Calculated properties

[r2SCAN+rVV10] Ca2CeLiTe4 (space group P2/m): magnitude of the spin contribution to the cerium magnetic moment in the presence of SOC = 1.00 Bohr magnetons
[r2SCAN+rVV10] Br8NaNpTl2 (space group P2/m): magnitude of the spin contribution to the neptunium magnetic moment in the presence of SOC = 2.76 Bohr magnetons